Simulation summary

trigonal ScMgPd$_{2}$Al$_{2}$ (P$\bar{3}$m1) | r2SCAN | interband ε$_{2}$ averaged over 800–2500 nm: 27
orthorhombic Ru$_{5}$GaAl$_{6}$ (Immm) | r2SCAN | interband ε$_{2}$ averaged over 800–2500 nm: 27
hexagonal MgRuP (P$\bar{6}$2m) | r2SCAN | interband ε$_{2}$ averaged over 800–2500 nm: 20
Nb2C (Pnnm) | r2SCAN | interband ε$_{2}$ averaged over 800–2500 nm: 35
Sr2AlGe (P21/m) | r2SCAN | interband ε$_{2}$ averaged over 800–2500 nm: 9.1
orthorhombic WRhB (Cmcm) | r2SCAN | interband ε$_{2}$ averaged over 800–2500 nm: 56
monoclinic Nb$_{2}$IrSi$_{2}$ (C2/m) | r2SCAN | interband ε$_{2}$ averaged over 800–2500 nm: 37
tetragonal SrLa$_{2}$Mn$_{2}$O$_{7}$ (I4/mmm) | r2SCAN+U | interband ε$_{2}$ averaged over 800–2500 nm: 4.1
monoclinic Hf$_{4}$Pd$_{2}$In$_{5}$ (P2/m) | r2SCAN | interband ε$_{2}$ averaged over 800–2500 nm: 39
tetragonal ScNiAlN (P4/nmm) | r2SCAN | interband ε$_{2}$ averaged over 800–2500 nm: 17
hexagonal YAlSi (P$\bar{6}$m2) | r2SCAN | interband ε$_{2}$ averaged over 800–2500 nm: 41
BaMnZnP (P4/nmm) | r2SCAN+rVV10 | interband ε$_{2}$ averaged over 800–2500 nm: 23
hexagonal Zr$_{4}$InC$_{2}$Te (P$\bar{6}$m2) | r2SCAN | interband ε$_{2}$ averaged over 800–2500 nm: 33
tetragonal CaV$_{2}$Ru$_{3}$ (P4/mmm) | r2SCAN | interband ε$_{2}$ averaged over 800–2500 nm: 46
monoclinic Hf$_{4}$CO (P2$_{1}$/c) | r2SCAN | interband ε$_{2}$ averaged over 800–2500 nm: 28
trigonal Zr$_{2}$In$_{9}$ (P$\bar{3}$m1) | r2SCAN | interband ε$_{2}$ averaged over 800–2500 nm: 43
rhombohedral Zr$_{2}$CSe (R3m) | r2SCAN | interband ε$_{2}$ averaged over 800–2500 nm: 30
YPd15In4 (P4/mmm) | r2SCAN | interband ε$_{2}$ averaged over 800–2500 nm: 33
Ti4TaCo5 (P4/mmm) | r2SCAN | interband ε$_{2}$ averaged over 800–2500 nm: 21
tetragonal Hf$_{2}$Ru$_{3}$Al (P4/mmm) | r2SCAN | interband ε$_{2}$ averaged over 800–2500 nm: 9.9
cubic TmH$_{2}$ | r2SCAN | interband ε$_{2}$ averaged over 800–2500 nm: 0.00
ThBC (P4122) | r2SCAN | interband ε$_{2}$ averaged over 800–2500 nm: 23
hexagonal Ta$_{2}$Zn$_{3}$Al (P6$_{3}$/mmc) | r2SCAN | interband ε$_{2}$ averaged over 800–2500 nm: 32
monoclinic WSb$_{2}$S (C2/m) | r2SCAN | interband ε$_{2}$ averaged over 800–2500 nm: 12
orthorhombic YbAlB$_{4}$ (Cmmm) | r2SCAN | interband ε$_{2}$ averaged over 800–2500 nm: 31
tetragonal La$_{2}$Rh$_{3}$IrGe$_{4}$ (P$\bar{4}$m2) | r2SCAN | interband ε$_{2}$ averaged over 800–2500 nm: 24
orthorhombic Ta$_{2}$NiAs (Amm2) | r2SCAN | interband ε$_{2}$ averaged over 800–2500 nm: 30
orthorhombic YIrIn$_{4}$ (Pmma) | r2SCAN | interband ε$_{2}$ averaged over 800–2500 nm: 35
monoclinic Pd$_{3}$Pt$_{2}$Cu$_{4}$ (C2/m) | r2SCAN | interband ε$_{2}$ averaged over 800–2500 nm: 48
tetragonal ScFePH (P4/nmm) | r2SCAN | interband ε$_{2}$ averaged over 800–2500 nm: 30
tetragonal Sc$_{2}$Rh$_{5}$InB$_{2}$ (P4/mbm) | r2SCAN | interband ε$_{2}$ averaged over 800–2500 nm: 34
tetragonal LaAu$_{4}$GaAl$_{8}$ (I4/mmm) | r2SCAN | interband ε$_{2}$ averaged over 800–2500 nm: 32